K2MgSnTe4 (I-42m) by GGA-PBEsol → Debye temperature derived from elastic moduli 161.9 K
In8P5Sb3 (Pm) by GGA-PBEsol → Debye temperature derived from elastic moduli 239.4 K
LuTi2Al4 (I4/mmm) by GGA-PBEsol → Debye temperature derived from elastic moduli 460.6 K
ScTaP2 (R-3m) by GGA-PBEsol → Debye temperature derived from elastic moduli 443.7 K
ScLiSe2 (P-3m1) by GGA-PBEsol → Debye temperature derived from elastic moduli 340.2 K
Ni5AuSn2 (Amm2) by GGA-PBEsol → Debye temperature derived from elastic moduli 314.4 K
Ga3AlAs2Sb2 (Pmm2) by GGA-PBEsol → Debye temperature derived from elastic moduli 287.6 K
ZrSbSe (Immm) by GGA-PBEsol → Debye temperature derived from elastic moduli 318.2 K
LaAuO3 (P2_1/m) by GGA-PBEsol → Debye temperature derived from elastic moduli 267.4 K
Mg2Zn3Se3S2 (Cm) by MACE-MPA-0+D3(BJ) (machine-learned potential) → Debye temperature derived from elastic moduli 281.8 K
TiNb6Ga (Amm2) by GGA-PBEsol → Debye temperature derived from elastic moduli 286.7 K
Ti2VPt (P4/mmm) by HSE → Debye temperature derived from elastic moduli 347.3 K